Calculated properties

Compound, Space group, System, Theory, Result
rock-salt TaC, -, uniaxial strain ε = -2% along [111], LDA, theoretical bandgap energy 0.00 eV
Ba2ZrTiO6, Fm-3m, +4.5% biaxial strain in the (001) plane, PET-OMAD-S+D3(BJ) (machine-learned potential), E(ε) − E(0) 52.19 meV atom⁻¹; mean in-plane stress σ∥ (positive = tensile) 12.86 GPa